PET-OMat-S (machine-learned potential) predicts that Na2SrSeS (P-3m1, No. 164) (2 + 2 superlattice) has an elastic stiffness constant C44 of 23.57 GPa, a ν_VRH of 0.247, a polycrystalline longitudinal sound velocity of 4.439 km/s, a shear sound speed (polycrystalline) of 2.574 km/s and a Θ_D (elastic) of 284.6 K.